Zr2Ir5Sn (Pbam)
functional: r2SCAN
colour CIELAB (L*): 79
colour CIELAB (a*): -1
colour CIELAB (b*): -1
colour CIELAB (C*): 1

ZrNi3Si2 (P6/mmm)
functional: r2SCAN
colour CIELAB (L*): 72
colour CIELAB (a*): 0.00
colour CIELAB (b*): 0.00
colour CIELAB (C*): 0.00

Pt2CuIn (P4/mmm)
functional: r2SCAN
colour CIELAB (L*): 80
colour CIELAB (a*): 0.00
colour CIELAB (b*): 3
colour CIELAB (C*): 3

Y4RuIr3 (I4/mmm)
functional: r2SCAN
colour CIELAB (L*): 75
colour CIELAB (a*): 7
colour CIELAB (b*): 18
colour CIELAB (C*): 19